| crystal | symmetry | system | theory | result | experimental value |
|---|---|---|---|---|---|
| A15 Mo3Si | Pm-3n | neutral H interstitial, 32-atom cell, Si-rich | PET-OMat-S (machine-learned potential) | formation enthalpy 1.0 eV | - |
| ordered InSe0.5S0.5 | P63mc | nanosheet, 3 layers | HSE06@PBE | theoretical minimum direct energy gap 1.630 eV | - |
| Ga3PAs2 | P63mc | (10-10) facet, 10.2 Å film | RPBE | VBM depth below vacuum 4.7 eV | - |
| skippenite (Bi2Se2Te) | R-3m | nanosheet, 1 layer | PBEsol+D3(BJ) | VBM depth below vacuum 5.7 eV | - |
| intermetallic RuCuAl4 | P4/nmm | (100) facet, 8.3 Å film | GGA-PBE | surface energy σ 1.3 J/m² | - |
| BaCdPF | P4/nmm | (100) surface, 13.1 Å film | r2SCAN+D3(BJ) | VBM depth below vacuum 3.7 eV | - |
| hcp Al | P63/mmc | (0001) facet, 11.7 Å film | AM05 | WF 4.1 eV | Al (phase not stated): work function = 4.2 eV (mean of literature values) |
| zirconium titanium nitride (ZrTi2N3) | P-3m1 | (10-10) facet, 5.3 Å film | BLYP | density of states N(E) averaged over approximately EF ± 0.2 eV 0.545 states/eV per atom | - |
| corundum-type In2O3 | R-3c | (0001) surface, 7.3 Å film | GGA-PBE | surface energy σ 1.0 J/m² | - |
| Hf2Nb3CN4 | Cm | - | GGA-PBEsol | heat of formation -1.4 eV per atom | - |
| RuCo | P-3m1 | (10-10) surface, 9.2 Å film | GGA-PBE | density of states N(E) averaged over approximately EF ± 0.2 eV 1.209 states/eV per atom; spin polarization near EF -12.78 %; maximum site-projected spin moment 1.778 Bohr magnetons | - |
| ordered Ge0.75Sn0.25 | Cm | - | PET-OMat-S (machine-learned potential) | volume 27 Å3/atom | - |